Simulation summary

With DFT-LDA, we obtain for PbSnSSe (space group R3m) a V/N of 25 Å³ per atom. With DFT (PBEsol), we obtain for NaCl-type MgSe (P = 4.5 GPa) a V/N of 19 Å³ per atom.